Task: estimate the PET-OMAD-S (machine-learned potential) result for substitutional In on the Pd site (InPd) in monoclinic platinum palladium silicide (PtPdSi) [C2/m] (substituted fraction x = 1/8) (remark: doubtful).
Answer: substitution energy 2.35 eV

Task: estimate the r2SCAN+rVV10 result for triclinic Hf₁₂As₂S₁₉Se₃ [P1] (large pair separation).
Answer: calculated widest gap near the Fermi level 0.778 eV and calculated gap between filled and empty levels 0.000 eV

Task: estimate the HSE06@PBE result for the (11-20) surface of MgZnO2 [P3m1] (8.2 Å film).
Answer: ionization energy 7.20 eV

When SiC (cubic, beta, F-43m) is measured, the formation enthalpy is -65.3 kJ/mol (298.15 K).
Q: What does DFT-PBEsol give for 2H-SiC [P6₃mc] (remark: doubtful: it includes the strain energy of another functional's geometry)?
A: The formation energy is -0.27 eV per atom.

Task: estimate the PET-OMat-S (machine-learned potential) result for trigonal intermetallic Pt₉Ga₂Sn [P-3m1].
Answer: volume 15.8 Å³ per atom

Task: estimate the SevenNet-l3i5 (machine-learned potential) result for the (010) surface of MoAl2 [Cmmm] (6.1 Å film).
Answer: surface energy 1.94 J/m²

Q: What does PBE0@PBE give for a (100)-oriented surface of tetragonal gallium aluminum nitride (GaAlN₂) [P-4m2] (14.1 Å thin film)?
A: The ionization energy is 7.02 eV.

Task: estimate the DFT-r2SCAN result for monoclinic intermetallic Th₄Al₇Zn [P2/m] (large pair separation).
Answer: shortest distance between the two Zn atoms 5.662 Å

In the lab, AlN (wurtzite, P63mc) shows an electron affinity of 1.9 eV (298 K).
Task: estimate the DFT-PBE result for a (10-10)-oriented surface of w-AlN (5.4 Å thin film).
Answer: electron affinity 3.09 eV

Q: What does DFT-PBEsol give for GaNbO4 [Pmc21]?
A: The lattice constant a is 3.512 Å and the lattice constant b is 9.708 Å.

Q: What does SevenNet-l3i5 (machine-learned potential) give for C substituting for N (site 4 of 4) in alpha-Si3N4 [P31c] (1 in 16)?
A: The substitution energy is 3.77 eV.

Task: estimate the GFN1-xTB (tight binding) result for monoclinic tin silicide (SnSi₅) [Pm].
Answer: volume 23.3 Å³ per atom